DFT results

r²SCAN predicts that ordered GdNiSi₂.₅Ge₀.₅ (Amm2) has a formation energy of -0.59 eV/atom.